Calculated properties

formula  symmetry  case  theory  remark  result
AgNi5  Pmmm  -  r2SCAN  -  lowest optical phonon at the zone centre (negative if imaginary) 93.53 cm⁻¹
Ba5V4O15  P-3m1  on the lattice of Ba5Nb4O15  r2SCAN  -  lowest optical phonon at the zone centre (negative if imaginary) -367.6 cm⁻¹
Cd2HgZnS4  Pmm2  -  r2SCAN  -  lowest optical phonon at the zone centre (negative if imaginary) 28.83 cm⁻¹
RbKSb2S4  C2  +1.6% biaxial strain in (001), no Poisson relaxation  PBEsol  -  lowest optical phonon at the zone centre (negative if imaginary) 43.08 cm⁻¹
Mg2ScPt3  P4/mmm  -  MACE-MPA-0 (machine-learned potential)  -  lowest optical phonon at the zone centre (negative if imaginary) 75.04 cm⁻¹
tin sesquiselenide  R-3m  -  rVV10  -  lowest optical phonon at the zone centre (negative if imaginary) 44.82 cm⁻¹
Sr3CaCu2  P4/mmm  -  SevenNet-0 (machine-learned potential)  -  lowest optical phonon at the zone centre (negative if imaginary) 31.90 cm⁻¹
trigonal silver(I) dicyanamide  P3121  ε_[1-100] = +3%, uniaxial  r2SCAN  -  lowest optical phonon at the zone centre (negative if imaginary) 10.96 cm⁻¹; mean electronic relative permittivity 3.573; long-wavelength refractive index (mean over directions) 1.890
SnGe4SSe4  R3m  -3% [0001] uniaxial strain, lateral dimensions fixed  PBEsol  doubtful: it relaxed to a cell whose proportions differ from the given one's by over 8%  lowest optical phonon at the zone centre (negative if imaginary) 38.70 cm⁻¹
Cs2SrH4  I4/mmm  -  PBEsol  -  lowest optical phonon at the zone centre (negative if imaginary) 42.27 cm⁻¹
WCo2Ni  I4/mmm  -  r2SCAN  -  lowest optical phonon at the zone centre (negative if imaginary) 163.9 cm⁻¹
Hg4ZnSe2Te3  R3m  -3% biaxial strain in (11-20), no Poisson relaxation  GAM  -  lowest optical phonon at the zone centre (negative if imaginary) 14.80 cm⁻¹